An O atom (neighbours Zn at 2.03 Å (which has 4 O), In at 2.05 Å (4 O), In at 2.10 Å (5 O); 2.81 Å from the defect) at an O vacancy holding one H (charge +1; as H on metal; the missing O was bonded to 3 In and 1 Ga; nearest metals Ga at 1.9 Å, In at 2.3 Å, In at 2.4 Å, In at 2.5 Å and In at 3.0 Å) in low-density amorphous InGaZnO4 (5.53 g/cm³) was studied in r²SCAN (remark: not checked against measurements; a learned potential made the glass; without the cell's charged background, about 0.2 eV higher per unit of positive charge; with the core hole its sign may differ), where its initial-state O 1s binding-energy shift (relative to its element's mean in the defect-free film) equals 0.38 eV and its initial-state O 1s binding-energy shift (relative to the same atom without the defect) equals 0.53 eV.
An O atom (bonded to 3 In; to 3 In and 1 Ga without the defect; 3.45 Å from the defect) at an O vacancy holding one H (charge -1; as H on metal; the missing O was bonded to 4 In; nearest metals In at 2.1 Å, In at 2.3 Å, In at 2.3 Å, In at 2.6 Å and Ga at 3.1 Å) in amorphous InGaO_x (In/Ga = 1/1) was studied in r²SCAN (remark: not checked against measurements; a learned potential made the glass; it may ionize in a larger cell; metals trap two of the electrons, and in HSE06 such forms are almost never as stable as charge +1; without the cell's charged background, about 0.2 eV higher per unit of positive charge; with the core hole its sign may differ), where its initial-state O 1s binding-energy shift (relative to its element's mean in the defect-free film) equals -0.06 eV and its initial-state O 1s binding-energy shift (relative to the same atom without the defect) equals -0.17 eV.
Within r²SCAN, an O atom (of a hydroxyl; neighbours Ga at 1.91 Å (which has 5 O), In at 2.23 Å (6 O), Zn at 2.24 Å (6 O); H at 0.994 Å; 0.99 Å from the defect) at interstitial H (charge +1; as a hydroxyl; nearest metals Ga at 2.3 Å, Zn at 2.5 Å, In at 2.6 Å, In at 2.9 Å and Ga at 2.9 Å) in amorphous InGaZnO_x (In/Ga/Zn molar ratio 1/3/6) (remark: not checked against measurements; a learned potential made the glass; without the cell's charged background, about 0.2 eV higher per unit of positive charge; with the core hole its sign may differ) is found to have an initial-state O 1s binding-energy shift (relative to its element's mean in the defect-free film) of 0.50 eV and an initial-state O 1s binding-energy shift (relative to the same atom without the defect) of 1.01 eV.
Within r²SCAN, an O atom (bonded to 2 In and 2 Zn; 3.63 Å from the defect) at an O vacancy (charge +2; the missing O was bonded to 2 In, 1 Ga and 1 Zn; nearest metals Zn at 2.0 Å, In at 2.3 Å, In at 2.4 Å, Ga at 2.5 Å and Ga at 2.7 Å) in amorphous InGaZnO_x (In/Ga/Zn molar ratio 4/2/3) (remark: not checked against measurements; a learned potential made the glass; without the cell's charged background, about 0.2 eV higher per unit of positive charge; with the core hole its sign may differ) is found to have an initial-state O 1s binding-energy shift (relative to its element's mean in the defect-free film) of 0.37 eV and an initial-state O 1s binding-energy shift (relative to the same atom without the defect) of 0.02 eV.
Within r²SCAN, an O atom (bonded to 1 In, 1 Ga and 2 Zn; 3.28 Å from the defect) at an O vacancy holding two H (charge +2; as one H on metal and a hydroxyl; the missing O was bonded to 4 Zn; nearest metals Zn at 2.0 Å, Zn at 2.3 Å, Zn at 2.3 Å, Zn at 2.3 Å and Zn at 3.5 Å) in amorphous In-Ga-Zn oxide (In:Ga:Zn = 1:1:4) (remark: not checked against measurements; a learned potential made the glass; without the cell's charged background, about 0.2 eV higher per unit of positive charge; with the core hole its sign may differ) is found to have an initial-state O 1s binding-energy shift (relative to its element's mean in the defect-free film) of 0.34 eV and an initial-state O 1s binding-energy shift (relative to the same atom without the defect) of -0.04 eV.
An O atom (neighbours In at 2.11 Å (which has 4 O), In at 2.19 Å (6 O), In at 2.27 Å (6 O), In at 2.45 Å (5 O); 2.59 Å from the defect) at an O vacancy (charge +2; the missing O was bonded to 3 In; nearest metals In at 2.3 Å, In at 2.5 Å, In at 2.6 Å, In at 2.6 Å and Ga at 3.5 Å) in amorphous In-Ga oxide (In:Ga = 3:1) was studied in r²SCAN (remark: not checked against measurements; a learned potential made the glass; without the cell's charged background, about 0.2 eV higher per unit of positive charge; with the core hole its sign may differ), where its initial-state O 1s binding-energy shift (relative to its element's mean in the defect-free film) equals 0.54 eV and its initial-state O 1s binding-energy shift (relative to the same atom without the defect) equals 0.45 eV.
Within r²SCAN, an O atom (bonded to 2 In and 1 Ga; 3.96 Å from the defect) at an O vacancy holding one H (charge -1; as H on metal; the missing O was bonded to 2 In and 1 Ga; nearest metals Ga at 1.6 Å, In at 1.9 Å, In at 2.3 Å, In at 3.2 Å and Zn at 3.3 Å) in amorphous InGaZnO_x (In/Ga/Zn molar ratio 1/2/1) (remark: not checked against measurements; a learned potential made the glass; metals trap two of the electrons, and in HSE06 such forms are almost never as stable as charge +1; without the cell's charged background, about 0.2 eV higher per unit of positive charge; with the core hole its sign may differ) is found to have an initial-state O 1s binding-energy shift (relative to its element's mean in the defect-free film) of -0.52 eV and an initial-state O 1s binding-energy shift (relative to the same atom without the defect) of 0.14 eV.
An O atom (bonded to 3 In and 1 Zn; 2.64 Å from the defect) at interstitial H (charge -1; as H on metal; nearest metals In at 1.8 Å, Ga at 2.4 Å, In at 2.6 Å, In at 3.2 Å and Zn at 3.4 Å) in amorphous InGaZnO_x (In/Ga/Zn molar ratio 2/1/1) was studied in r²SCAN (remark: not checked against measurements; a learned potential made the glass; usually not the lowest form at this charge; includes a lasting rearrangement of the glass; without the cell's charged background, about 0.2 eV higher per unit of positive charge; with the core hole its sign may differ), where its initial-state O 1s binding-energy shift (relative to its element's mean in the defect-free film) equals -0.09 eV and its initial-state O 1s binding-energy shift (relative to the same atom without the defect) equals -0.06 eV.
An O atom (bonded to 4 Zn; 3.12 Å from the defect) at an O vacancy holding one H (charge -1; as H on metal; the missing O was bonded to 1 In and 3 Zn; nearest metals Zn at 1.5 Å, Zn at 1.8 Å, In at 2.0 Å, Zn at 2.5 Å and Zn at 3.1 Å) in amorphous InZnO_x (In/Zn = 1/3) was studied in r²SCAN (remark: not checked against measurements; a learned potential made the glass; it may ionize in a larger cell; metals trap two of the electrons, and in HSE06 such forms are almost never as stable as charge +1; without the cell's charged background, about 0.2 eV higher per unit of positive charge; with the core hole its sign may differ), where its initial-state O 1s binding-energy shift (relative to its element's mean in the defect-free film) equals 0.18 eV and its initial-state O 1s binding-energy shift (relative to the same atom without the defect) equals 0.04 eV.
An O atom (of a hydroxyl; neighbours Ga at 2.00 Å (which has 6 O), In at 2.17 Å (4 O); H at 0.970 Å; 0.97 Å from the defect) at interstitial H (charge -1; as a hydroxyl; nearest metals In at 2.6 Å, Ga at 2.6 Å, Ga at 2.8 Å, In at 2.8 Å and In at 3.1 Å) in amorphous InGaZnO_x (In/Ga/Zn molar ratio 10/1/1) was studied in r²SCAN (remark: not checked against measurements; a learned potential made the glass; it may ionize in a larger cell; metals trap two of the electrons, and in HSE06 such forms are almost never as stable as charge +1; includes a lasting rearrangement of the glass; without the cell's charged background, about 0.2 eV higher per unit of positive charge; with the core hole its sign may differ), where its initial-state O 1s binding-energy shift (relative to its element's mean in the defect-free film) equals 0.97 eV and its initial-state O 1s binding-energy shift (relative to the same atom without the defect) equals 1.25 eV.
An O atom (bonded to 3 Ga; 3.65 Å from the defect) at an O vacancy (charge 0; the missing O was bonded to 3 Ga; nearest metals Ga at 1.4 Å, Ga at 1.5 Å, Ga at 2.3 Å, Ga at 3.2 Å and Ga at 3.6 Å) in Ga2O3 in the amorphous phase was studied in r²SCAN (remark: not checked against measurements; a learned potential made the glass; with the core hole its sign may differ), where its initial-state O 1s binding-energy shift (relative to its element's mean in the defect-free film) equals -0.10 eV and its initial-state O 1s binding-energy shift (relative to the same atom without the defect) equals -0.22 eV.
An O atom (bonded to 1 In, 1 Ga and 1 Zn; 3.74 Å from the defect) at interstitial H (charge -1; as a hydroxyl; nearest metals Ga at 2.4 Å, In at 2.4 Å, Zn at 2.5 Å, Zn at 2.7 Å and In at 3.1 Å) in amorphous InGaZnO_x (In/Ga/Zn molar ratio 2/2/1) was studied in r²SCAN (remark: not checked against measurements; a learned potential made the glass; metals trap two of the electrons, and in HSE06 such forms are almost never as stable as charge +1; includes a lasting rearrangement of the glass; without the cell's charged background, about 0.2 eV higher per unit of positive charge; with the core hole its sign may differ), where its initial-state O 1s binding-energy shift (relative to its element's mean in the defect-free film) equals 0.24 eV and its initial-state O 1s binding-energy shift (relative to the same atom without the defect) equals -0.04 eV.